Computed values

formula  symmetry  case  functional  remark  result
monoclinic HfO2  -  -  DFT-PBE  -  smallest first-neighbour distance of hafnium 2.045 Å; maximum distance from Hf to its first-shell neighbors 2.256 Å
rhombohedral AlO3Sc  R3m  +2% [11-20] uniaxial strain  rigid-ion Morse (force field)  -  strain energy Es 2.721 meV/atom; applied uniaxial stress (σ > 0 for tension) 4.185 GPa
triclinic Ga2Ge3Li2O12Si  P1  -  DFT-PBE  doubtful  hole effective mass (harmonic mean over directions) 3.572 m₀
monoclinic As4CoMn  P2/m  +2% (001) biaxial strain, out-of-plane dimension fixed  DFT-PBEsol  -  net magnetic moment μ 0.15 μ_B/atom
RbMn3VO9  P-6c2  -  PBE+U  -  largest atomic spin magnetic moment 3.160 Bohr magnetons
monoclinic Al2AsP  Cm  -  PET-OMat-S (machine-learned potential)  -  lowest zone-center optical phonon frequency (negative if imaginary) 74.26 cm⁻¹
rhombohedral BiFe2O6Sc  R3  -  DFT-PBEsol  -  volume 11.0 A^3/atom
rhombohedral GeMg2O6Si  R3  +1.5% (0001) biaxial strain, out-of-plane dimension fixed  PBE0@PBE  -  calculated minimum vertical band gap 7.226 eV